Computed values

| Compound | Symmetry | System | Method | Remark | Result |
|---|---|---|---|---|---|
| TaC | Fm-3m | glide on (110) with slip vector 1/2[1-10], under 3% compressive strain along the plane's normal, counting the work against that constant stress | r2SCAN | not checked against measurements | unstable stacking fault energy (relaxed only along the normal) 2460 mJ/m²; fraction of the slip at the energy's maximum (relaxed only along the normal) 0.5; greatest restoring stress (relaxed only along the normal) 34.80 GPa |
| GaSb | F-43m | slip by 1/2[1-10] on (111), in the shuffle set | HSE06 on r2SCAN geometries | not checked against measurements; the cell has little or no gap | unstable stacking fault energy (also relaxed sideways) 1028 mJ/m² |
| GaP | F-43m | glide on (111) with slip vector 1/2[1-10], in the shuffle set, under 2% tensile biaxial strain in the plane | LDA on r2SCAN geometries | not checked against measurements | unstable stacking fault energy (relaxed only along the normal) 1474 mJ/m² |
| Ag3Sn | Pmmn | [100](010) slip, between atomic planes 2.40 Å apart, axes b < c < a | LDA on r2SCAN geometries | not checked against measurements | unstable stacking fault energy (also relaxed sideways) 290 mJ/m² |
| Ni3Si | Pm-3m | slip by 1/2[110] on (001), between atomic planes 1.73 Å apart | LDA on r2SCAN geometries | not checked against measurements | unstable stacking fault energy (relaxed only along the normal) 1676 mJ/m²; fault energy after the whole slip (relaxed only along the normal) 656 mJ/m² |
| ZnS | P63mc | glide on (11-22) with slip vector 1/3[-1-123], between atomic planes 1.22 Å apart | PBEsol on r2SCAN geometries | not checked against measurements | unstable stacking fault energy (relaxed only along the normal) 1324 mJ/m² |
| Si | Fd-3m | slip by 1/6[11-2] on (111), in the glide set, with 10×10²⁰ free holes per cm³ | HSE06 on r2SCAN geometries | not checked against measurements | unstable stacking fault energy (relaxed only along the normal) 1588 mJ/m²; fault energy after the whole slip (relaxed only along the normal) 39.6 mJ/m² |
| CdSe | F-43m | glide on (110) with slip vector 1/2[1-10] | r2SCAN | not checked against measurements | unstable stacking fault energy (also relaxed sideways) 590 mJ/m²; fraction of the slip at the energy's maximum (also relaxed sideways) 0.5 |